Calculated properties

Crystal; Symmetry; Case; Theory; Remark; Surface energy [J/m²]
CHf4N; No. 109; (110) face, 8.0 Å film; DFT-r2SCAN; -; 2.66
Pd4RhZn5; No. 123; (101) face, 8.9 Å film; DFT-HSE06; doubtful: it includes the strain energy of another functional's geometry; 1.73
Sb2ZnZr6; No. 189; (10-10) face, 13.2 Å film; DFT-PBEsol; -; 1.77
AuInSb; No. 216; (110) face, 4.7 Å film; PET-OMat-S (machine-learned potential); -; 0.32
CuHf4P; No. 124; (101) face, 8.1 Å film; DFT-r2SCAN; -; 1.95
IrRh3; No. 139; (100) face, 7.6 Å film; DFT-r2SCAN; -; 2.85
Al2MoTi3; No. 164; (10-10) face, 15.4 Å film; r²SCAN+rVV10+SOC; doubtful: it includes the strain energy of another functional's geometry; 2.64
CuLaZr; No. 63; (001) face, 4.9 Å film; PET-MAD-S 1.6 (machine-learned potential); -; 1.16
NbW2; No. 164; (10-10) face, 11.7 Å film; rev-vdW-DF2; -; 3.63
Ag5Au4In; No. 12; (100) face, 14.5 Å film; DFT-HSE06; doubtful: it includes the strain energy of another functional's geometry; 0.96
Cd3S2Se; Cc; (010) surface, 3.6 Å film; DFT-r2SCAN; -; 0.32
As4BeSn2Zn; No. 82; (100) face, 11.4 Å film; r²SCAN+SOC; doubtful: it includes the strain energy of another functional's geometry; 0.86
Ga2HfPt4Y; No. 187; (11-20) face, 10.7 Å film; PET-OMat-S (machine-learned potential); -; 1.36
CaPPd2Si; No. 107; (100) face, 8.2 Å film; DFT-r2SCAN; -; 1.19
ordered Sn0.25Ge0.75Se0.75Te0.25; No. 8; (010) face, 8.1 Å film; PET-OMat-S (machine-learned potential); -; 0.20
AlIr2W; No. 123; (110) face, 4.0 Å film; HSE12s+SOC; doubtful: it includes the strain energy of another functional's geometry; 3.11
MoTa3; No. 129; (100) face, 9.7 Å film; DFT-HSE06; doubtful: it includes the strain energy of another functional's geometry; 3.13
CaGaGeRh2; No. 129; (100) face, 6.2 Å film; DFT-r2SCAN; -; 1.34
BeHgS2; No. 31; (100) face, 5.5 Å film; PET-OMat-S (machine-learned potential); -; 0.24
Zr2TiAu; P4/mmm; (110) surface, 4.4 Å film; r²SCAN+SOC; doubtful: it includes the strain energy of another functional's geometry; 1.59
La2Se3; No. 167; (0001) face, 9.8 Å film; DFT-r2SCAN; -; 0.28
AgAl2MgSr; No. 44; (010) face, 9.0 Å film; PET-OMat-S (machine-learned potential); -; 0.73
Nb5Mo4Al; P4/mmm; (101) surface, 9.5 Å film; MS-B86bl; doubtful: it includes the strain energy of another functional's geometry; 2.93
Ag2LaSi2; No. 139; (100) face, 8.5 Å film; DFT-HSE06; doubtful: it includes the strain energy of another functional's geometry; 1.39